Within DFT-r2SCAN, Zn4GeSiO8 [F-43m] is found to have an enthalpy of formation of -1.93 eV atom⁻¹. Within DFT-HSE06, ScIn3O6 [Ia-3] is found to have an enthalpy of formation of -2.13 eV atom⁻¹. GdCu2O4 [C2/c] was studied in r2SCAN+U, where its enthalpy of formation equals -1.89 eV atom⁻¹. NaMg2BiTe [Pnma] was studied in HSE06+D3, where its enthalpy of formation equals -0.64 eV atom⁻¹. Within DFT-r2SCAN, CaGa4 [C2/m] is found to have an enthalpy of formation of -0.42 eV atom⁻¹. Ca3TeSeS [Imm2] was studied in HSEsol, where its enthalpy of formation equals -2.12 eV atom⁻¹. Within optB86b-vdW, delafossite YCuO2 [R-3m] is found to have an enthalpy of formation of -2.53 eV atom⁻¹. Within r2SCAN+rVV10, Li2VS2 [P-3m1] is found to have an enthalpy of formation of -1.36 eV atom⁻¹.